First-principles data

crystal; space group; system; functional; result
PdInSn2; #164; biaxial ε∥ = +2.4%, (10-10) plane; PBEsol; cell volume per atom 24.0 Å³ per atom
GeSc2Se2Te2; -; sheet; PBEsol; lowest zone-center optical phonon frequency (negative if imaginary) 27.85 1/cm
Ag2AsO3F; #15; -; PBEsol; formation energy -0.88 eV atom⁻¹
WMo2Ni2; C2/m; -2% uniaxial strain along [100]; PBE; cell volume per atom 13.8 Å³ per atom